Computed values

With r2SCAN+rVV10, we obtain for the reaction Si-O + H2S → Si-SH + H-O of one molecule with one Si-O bond in organosilicate glass (SiCOH) with CH2 as a quarter of its bridges (modelled as Si32C16O48H32) (at one 1.62 Å bond picked as typical, with the attacked Si bonded to 4 O, and the leaving O to 2 Si at an angle of 136° to the bond) (remark: this method missed its lab check on reaction energies; the glass is a bond-switching model) a free energy change of the reaction at 25 °C with every gaseous species at 1 bar of 2.00 eV, a free energy change of the reaction at 400 °C with every gaseous species at 1 bar of 2.64 eV and a free energy change of the reaction at 900 °C with every gaseous species at 1 bar of 3.44 eV.